DFT (r2SCAN) run on AuAgPd2 in R3m finished: states at the Fermi level per eV per atom of its element (Pd 4d) = 1.15, states at the Fermi level per eV per atom of its element (Ag 4d) = 0.044, states at the Fermi level per eV per atom of its element (Au 5d) = 0.083